F-decorated O vacancy near the interface of amorphous ZrO$_{2}$ on amorphous Al$_{2}$O$_{3}$, depth in a-Al$_{2}$O$_{3}$ = 0.1 Å, relative to interface 1 by HISS (remark: one site in one model; includes a wider rearrangement of the stack; a lower structure may be missing; not checked against measurements) => binding energy (positive if bound) relative to a free F atom (charge +2 before and after) 3.01 eV, binding energy (positive if bound) relative to a free F atom (Fermi level at the VBM of amorphous ZrO2) 3.65 eV, binding energy (positive if bound) relative to a free F atom (Fermi level at mid-gap of amorphous ZrO2) 4.91 eV
F-decorated N dangling bond with two Si neighbours near the interface of Si$_{3}$N$_{4}$ on the polar surfaces of Al$_{0.25}$Ga$_{0.75}$N, 4.6 Å into amorphous Si$_{3}$N$_{4}$ from interface 2 (N face, (000$\bar{1}$), of Al$_{0.25}$Ga$_{0.75}$N) by r2SCAN meta-GGA (remark: one site in one model; the site was built around H, so may be tight; a lower structure may be missing; the passivant doesn't stay bonded at the defect; the defect moves or rebonds away from this site; not checked against measurements) => binding energy (positive if bound) relative to a free F atom (charge -1 before and after) 2.32 eV, binding energy (positive if bound) relative to a free F atom (Fermi level at mid-gap of Al0.25Ga0.75N) 2.32 eV, binding energy (positive if bound) relative to a free F atom (Fermi level at the CBM of Al0.25Ga0.75N) 2.82 eV
O vacancy with added F near the interface of monoclinic HfO$_{2}$(001) on amorphous SiO$_{2}$, at a depth of 0.2 Å in monoclinic HfO$_{2}$ from interface 1 by HISS (remark: one site in one model; the defect moves or rebonds away from this site; includes a wider rearrangement of the stack; not checked against measurements) => binding energy (positive if bound) relative to a free F atom (charge 0 before and after) 5.43 eV